Calculated properties

[PBEsol on HSE06 bands+SOC] ordered Mg₀.₅Cd₀.₅Se (space group P-4m2): hole mobility perpendicular to the c axis at room temperature = 30.16 cm² V⁻¹ s⁻¹, mobility of holes in the c direction at room temperature = 23.27 cm² V⁻¹ s⁻¹, average hole mobility in the strained plane at room temperature = 30.16 cm² V⁻¹ s⁻¹, hole mobility μ_⊥ at room temperature (perpendicular to the strain plane) = 23.27 cm² V⁻¹ s⁻¹
[PBEsol on HSE06 bands+SOC] 2H-tungsten(IV) sulfide (space group P6₃/mmc): hole mobility perpendicular to the c axis at room temperature = 1002 cm² V⁻¹ s⁻¹, mobility of holes in the c direction at room temperature = 604.1 cm² V⁻¹ s⁻¹, hole mobility parallel to the applied stress at room temperature = 1002 cm² V⁻¹ s⁻¹, 300 K mobility of holes averaged over directions perpendicular to the stress = 803.2 cm² V⁻¹ s⁻¹
[PBEsol on HSE06 bands+SOC] BeZnS₂ (space group R3m) (remark: doubtful): hole mobility perpendicular to the c axis at room temperature = 82.94 cm² V⁻¹ s⁻¹, mobility of holes in the c direction at room temperature = 32.38 cm² V⁻¹ s⁻¹, average hole mobility in the strained plane at room temperature = 82.94 cm² V⁻¹ s⁻¹, hole mobility μ_⊥ at room temperature (perpendicular to the strain plane) = 32.38 cm² V⁻¹ s⁻¹
[PBEsol on HSE06 bands+SOC] hexagonal cadmium(II) selenide: hole mobility perpendicular to the c axis at room temperature = 40.67 cm² V⁻¹ s⁻¹, mobility of holes in the c direction at room temperature = 33.43 cm² V⁻¹ s⁻¹, average hole mobility in the strained plane at room temperature = 37.05 cm² V⁻¹ s⁻¹, hole mobility μ_⊥ at room temperature (perpendicular to the strain plane) = 40.67 cm² V⁻¹ s⁻¹; vs measured: hole mobility 50 cm²/(V s) (300 K), hole mobility 75 cm²/(V s) (300 K)
[PBEsol on HSE06 bands+SOC] BSi2P (space group I-42d) (remark: doubtful): hole mobility perpendicular to the c axis at room temperature = 661.8 cm² V⁻¹ s⁻¹, mobility of holes in the c direction at room temperature = 724.7 cm² V⁻¹ s⁻¹, hole mobility parallel to the applied stress at room temperature = 661.8 cm² V⁻¹ s⁻¹, 300 K mobility of holes averaged over directions perpendicular to the stress = 693.2 cm² V⁻¹ s⁻¹
[PBEsol on HSE06 bands+SOC] rhombohedral tetraaluminium tricarbide: hole mobility perpendicular to the c axis at room temperature = 29.93 cm² V⁻¹ s⁻¹, mobility of holes in the c direction at room temperature = 11.50 cm² V⁻¹ s⁻¹, hole mobility parallel to the applied stress at room temperature = 29.93 cm² V⁻¹ s⁻¹, 300 K mobility of holes averaged over directions perpendicular to the stress = 20.71 cm² V⁻¹ s⁻¹
[PBEsol on HSE06 bands+SOC] Sc2InAlN4 (space group R-3m): hole mobility perpendicular to the c axis at room temperature = 70.87 cm² V⁻¹ s⁻¹, mobility of holes in the c direction at room temperature = 251.3 cm² V⁻¹ s⁻¹, hole mobility parallel to the applied stress at room temperature = 251.3 cm² V⁻¹ s⁻¹, 300 K mobility of holes averaged over directions perpendicular to the stress = 70.87 cm² V⁻¹ s⁻¹
[PBEsol on HSE06 bands+SOC] TiSnS₄ (space group P-3m1) (remark: doubtful): hole mobility perpendicular to the c axis at room temperature = 58.25 cm² V⁻¹ s⁻¹, mobility of holes in the c direction at room temperature = 15.36 cm² V⁻¹ s⁻¹, average hole mobility in the strained plane at room temperature = 58.25 cm² V⁻¹ s⁻¹, hole mobility μ_⊥ at room temperature (perpendicular to the strain plane) = 15.36 cm² V⁻¹ s⁻¹